Computed values

MnFe2Ni3 (P4/nmm); MEAM (force field); K0 175 GPa
ZrNb7Ni (Imm2, #44); r2SCAN; mass per unit volume 8.344 g cm⁻³; avg. NN distance rNN 2.749 Å; lattice constant a 3.353 Å; length of lattice vector b 9.638 Å; unit cell dimension c 9.856 Å; mean nearest-neighbour (NN) distance of zirconium for a coordination number of 12 3.051 Å
U3H2O10 (P-1); PBEsol; lattice constant a 5.452 Å; length of lattice vector b 5.876 Å; unit cell dimension c 7.396 Å
Y2Ru2BSi2 (C2/m, #12), Ga atom occupying a B lattice site, 1 in 4; PBEsol; substitution energy E_sub 1.63 eV
SrAu3Si2 (P-1), Al substituting for Si (6-fold site), 1 in 8; r2SCAN; density of electronic states g(E) within roughly 0.4 eV on either side of the Fermi level 0.344 states/eV per atom
Hf3GaN (Cmcm, #63); PET-OMAD-S (machine-learned potential); volume 16.1 Å3/atom
Mg2HfPt3 (P-3m1, #164); PBEsol; volume 16.4 Å3/atom
BaTiH4 (11-20) surface (R-3m, #166), 6.9 Å film; HSE12s; theoretical bandgap 0.00 eV
kapellasite (H6Cu3ZnO6Cl2), Ag atom occupying a Cu lattice site, 1 in 6; BEEF-vdW (remark: doubtful: the result may have an error that comes from the set-up or the analysis); theoretical widest DOS gap near the Fermi level EF 1.390 eV
CaMoO4 (C2/c), Sc substituting for Mo, 1 in 4; HSE06; substitution energy E_sub 4.28 eV
MgCuSb (Pnma), Bi substituting for Sb, 1 in 16; PBEsol; density of electronic states g(E) within roughly 0.4 eV on either side of the Fermi level 0.153 states/eV per atom
FeBiO4 (I41md), neutral O vacancy (2-fold site), 36-atom cell, from the pure elements; r2SCAN (remark: doubtful: the cells may be in different spin or electronic states, so their differences needn't come from the stated change); formation energy 0.48 eV
La3Pt4Ga4 (C2/m, #12); EV93; density of electronic states g(E) within roughly 0.4 eV on either side of the Fermi level 0.498 states/eV per atom
V2Au3 (110) surface (P4/nmm, #129), 9.3 Å film; PBEsol (remark: not the ground state); avg. NN distance rNN 2.602 Å; extent of the slab's atomic coordinates along the surface normal 7.256 Å; shortest interatomic distance d_min 2.329 Å
ZnHg2BiI3 (Pm); r2SCAN; mass per unit volume 6.133 g cm⁻³; avg. NN distance rNN 2.759 Å; lattice constant a 7.608 Å; length of lattice vector b 4.899 Å; unit cell dimension c 7.690 Å; angle between the a and c axes of the conventional cell 93.79 deg
Ca6Cu2N4SO (I4/mmm); HSE06; theoretical bandgap 0.00 eV
Mg5Rh4In (110) surface (P4/mmm, #123), 4.4 Å film; PBEsol; work function Φ 3.77 eV
Mg2Cd2Se3Te (11-20) surface (R3m, #160), 6.5 Å film; HSE06; electron affinity (EA) 3.42 eV
Cu2GeSTe2 (Cm, #8); PBEsol; volume 23.3 Å3/atom
VSe5 (Cmcm, #63); rVV10 (remark: doubtful: the k-mesh, or the interpolation on it, may be too coarse); density of electronic states g(E) within roughly 0.4 eV on either side of the Fermi level 0.271 states/eV per atom
HfV2Ag2 (Cmcm, #63); PBEsol; volume 16.2 Å3/atom
Sn4SSe7 (Cm, #8), nanosheet, 1 layer; PBEsol (remark: doubtful); electron affinity (EA) 5.24 eV
HfTa2AlC2 (P63/mmc, #194), N atom occupying a C lattice site, 1 in 16; r2SCAN; lattice constant a 3.138 Å; unit cell dimension c 19.22 Å; mean dopant-site bond length (CN = 6) 2.242 Å; change in average atomic volume -0.340 %
Cr2CoGaO6 (R3, #146), Ni atom occupying a Co lattice site, 25% Ni; PBEsol; total spin moment per cell 25 μB; largest single-site spin moment (m_max) 2.445 μB